Computed values

optB86b-vdW on r²SCAN geometries run on columbium in No. 229, Co in solid solution (remark: the same calculation in r2SCAN missed its lab check on differences between solutes) finished: equilibrium activation enthalpy of vacancy-assisted diffusion, with its most stable site as the zero of energy = 4.02 eV
PBEsol on r²SCAN geometries run on wolfram in No. 229, Ti in solid solution (remark: the same calculation in r2SCAN missed its lab check on differences between solutes) finished: equilibrium activation enthalpy of vacancy-assisted diffusion, with its most stable site as the zero of energy = 5.33 eV
r2SCAN run on Cu in Fm-3m, dissolved Ti (remark: this method missed its lab check on differences between solutes) finished: equilibrium activation enthalpy of vacancy-assisted diffusion, with its most stable site as the zero of energy = 1.85 eV
PBEsol on r²SCAN geometries run on zirconium in No. 194, W in solid solution (remark: the same calculation in r2SCAN missed its lab check on differences between solutes) finished: equilibrium activation enthalpy of vacancy-assisted diffusion, with its most stable site as the zero of energy = 2.79 eV
optB86b-vdW on r²SCAN geometries run on osmium in No. 194, Cu in solid solution (remark: the same calculation in r2SCAN missed its lab check on differences between solutes) finished: equilibrium activation enthalpy of vacancy-assisted diffusion, with its most stable site as the zero of energy = 5.75 eV
r2SCAN run on Hf in P63/mmc, dissolved Co (remark: this method missed its lab check on differences between solutes; this route is in doubt) finished: equilibrium activation enthalpy of vacancy-assisted diffusion, with its most stable site as the zero of energy = 3.26 eV